First-principles data

Formula & Case & Functional & Remark & Result \\
\hline
free-standing (101) slab of polar orthorhombic (Pca21) Hf₀.₅Zr₀.₅O₂ with 8 cation layers & polar c axis, alternating Hf/Zr planes, 1 × (O → NH) per 37 Å² surface cell on each side & HSE06 on r2SCAN+rVV10 geometries & this method missed its lab check; sensitive to the arrangement of H; the k-mesh can miss a band edge & depth of the bulk valence band maximum below the vacuum level of the positive polar face 6.02 eV; ionisation potential from the bulk valence band maximum at the negatively polarised face 7.71 eV \\
H₃PO₄ attack on a GaCl₂(H₂O)-NH₂ cluster representing GaN with Ga–N bond rupture in aqueous medium & pathway with the entering group first bound to the metal, at 1 M etchant with 3 more explicit waters & B3LYP-D4/C-PCM & this method missed its lab check; the metal has fewer neighbors than in many solids, so may react far more easily than its film; the metal may hold too few waters; ωB97M-V's barriers on metals are below measured ones & ΔG(lower → upper point) at T = 25 °C using the barrier-determining pair from ωB97M-V 59.8 kJ mol⁻¹ \\
(101̄0)-oriented GaN with an otherwise clean surface and +3.0% in-plane biaxial strain & reaction NH3(g) + CH3* → NH2* + CH4(g) (exchange with a surface group; the molecule's H atom bonds to the surface group's C atom, and the rest of the molecule stays on the surface) at a surface Ga atom, neighbouring N atom carrying H, lateral cell area 1.40 nm² & RPBE//r2SCAN+rVV10 & not checked against measurements & transition-state energy relative to the adsorbed state 1.57 eV; relative energy of the transition state (zero = separated reactants) 0.64 eV; reverse activation barrier measured from the adsorbed final state 0.38 eV; ΔE‡_overall, largest rise from any state to a subsequent one, desorption step included 1.57 eV \\
silicon & Cu_Si, charge +1, spin 1, about C3v symmetry, nucleus: Si with 4 Si at 2.35 to 2.36 Å, 5.94 Å from the atom with the most spin, mean of 6 alike & DD-PBE0 on HSE06 geometries & the ground state is unsure & site spin magnetisation (Voronoi-cell integration) 0.030 electrons \\
monoclinic hafnium dioxide & Bᵢ, N↑ − N↓ equivalent to 1 μB at q = +2 and 0 μB at q = +1, higher-lying local minimum at q = +1 & hybrid DFT (HSE06) & one charge is never the lowest (negative U) & total mass-weighted distortion ΔQ (+2/+1) 3.16 amu^½ Å; largest atomic displacement between the +2 and +1 charge states 0.20 Å \\
β-Si₃N₄(0001) with surface densities of 6.0 nm⁻² for NH₂ and 6.0 nm⁻² for NH & band of the rock of CH3 bonded to Si (mixed with the antisymmetric Si-C stretch of CH3 bonded to Si; the 3rd highest in wavenumber of 3 such; one mode per cell) at the reacting site after the step N-H* + SiMe2(NMe2)2 → N-SiMe2(NMe2)* + HNMe2, supercell cross-section 1.5 nm² & rev-vdW-DF2 & such values missed their lab check in r2SCAN+rVV10; the product may have lower forms & harmonic frequency 660 cm-1 \\
CH₃OH on W(110) & - & detailed balance with unit sticking on optB88-vdW//rev-vdW-DF2 & the same calculation in rev-vdW-DF2 missed its lab check on binding energies & log10(k_des/s⁻¹) at 200 °C 7.0; log10(k_des/s⁻¹) at 300 °C 8.5; log10(k_des/s⁻¹) at 400 °C 9.6 \\
SiClOC(CH₃)(CHC(CH₃)(O))_ads → acac_ads + SiCl_ads on IrSi(011) (Si termination, b < a < c) & acac: acetylacetonate & harmonic transition-state theory on rev-vdW-DF2 & this method missed its lab check on barriers & lg(k_fwd/s⁻¹) at 200 °C 1.4; lg(k_fwd/s⁻¹) at 300 °C 3.7; lg(k_fwd/s⁻¹) at 400 °C 5.4; log10 of the reverse rate constant in s⁻¹ at 300 °C, per site at unit coverages 10.5 \\
abstraction Hf(CH₃O)₄(g) + H(g) → Hf(CH₃O)₃(HCHO)(g) + H₂(g) & - & ωB97X-D3(BJ) & - & ΔS‡(298 K, 1 bar) relative to separated reactants on the doublet surface -71.6 J/(mol K); change in zero-point energy on going from the free reactants to the doublet transition state -6.2 kJ mol⁻¹ \\
CoH(PF₃)₄(a) → CoH(PF₃)₃(a) + PF₃(a), CoSi(100), Co/Si termination & - & optB88-vdW//rev-vdW-DF2 & this method puts whole depositions too far uphill & energy of reaction with all species adsorbed separately -2.43 eV \\
one Zr atom on a free-standing 1H-WS₂ sheet with a WS3 vacancy complex cut from the top side, three S neighbours of the missing W being absent & landing site when arriving from above & r2SCAN+rVV10 & this method missed its lab check & z (mid-plane of the sheet = 0) -0.06 Å \\
gas-phase dissociative ionization e⁻ + BCl2(acac) → BCl(acac) + Cl⁺ + 2 e⁻ & acac: acetylacetonato & r2SCAN-D4//ωB97X-D3(BJ) & not checked against measurements & 0 K thermochemical limit for the reaction 16.31 eV \\
*IrCl₂ + *H → *IrCl + *HCl on Ir(111) & - & r2SCAN+rVV10//rev-vdW-DF2 & this method puts whole depositions too far uphill; a bond is so stretched that an adsorbate may be little more than its pieces & energy of reaction with all species adsorbed separately 1.07 eV \\
gas-phase reaction Se(NEtMe)2 → Se(NHMe)(NEtMe) + C2H4 & - & ωB97M(2)//PBE0-D3(BJ) & not checked against measurements & enthalpy of activation at 298 K (one step) 271.2 kJ mol⁻¹ \\
polar orthorhombic (Pca21) ZrO2 with Yb on 6.25% of the cation sites and compensating vacancies on 1.56% of the O sites & stress-free, one quasi-random Zr30Yb2O63 cell, uniform polarization reversal with oxygen crossing the cation planes, through Pbcm & r2SCAN+rVV10 & 4f levels left out & V/N_cation at the transition state 33.34 Å^3; calculated bandgap (at the transition state) 3.51 eV \\
first intermediate in the aqueous cleavage of the Si-H bond of Si(AsH2)(SiH3)(OH)-H (a cluster model of silicon with arsenic) by OH⁻ & 3 further explicit waters, etchant at 1 mol/L, associative path; at this point: adduct & ωB97M-V/SMD//B3LYP-D4 & - & Wiberg index of the scissile Si–H bond to the leaving group 0.86; intrinsic atomic orbital partial charge on the central silicon atom 1.03 e; IAO atomic charge on the departing H atom -0.20 e \\